Simulation summary

## (111) face of bare aluminum, ordered monolayer of the carboxylic acid C19H38O2 (R-COOH → RCOO* + ½ H2, R = octadecyl), 3.63 × 10¹⁴ molecules/cm², 1 per cell
rev-vdW-DF2 results
remark: not checked against measurements
work function of the uncoated surface: 4.28 eV